The etch step (*O)3Si(OH) + HF(g) + NH3(g) → (*O)3SiF + H2O(g) + NH3(g) (HF replacing OH, with NH3 as the proton's relay) on amorphous SiO2 with 4.1 OH per nm² (at a site where one Si atom starts bonded to O at 1.59, O at 1.61, O at 1.64, O at 1.65 Å, 1.45 nm² cell) was studied in ωB97M-V//r²SCAN+rVV10 with a CCSD(T) cluster correction (remark: not checked against measurements; one patch of a glass that a learned potential made; one site of one small amorphous model; the surface is metastable, as it has a lower form), where its pre-reaction coadsorption energy of both molecules, negative when bound equals -1.53 eV, its ΔE_r from isolated reactants to desorbed products equals -0.35 eV, its reaction energy before product desorption, relative to the separated reactants equals -1.47 eV and its co-desorption energy of the two gaseous products equals 1.12 eV.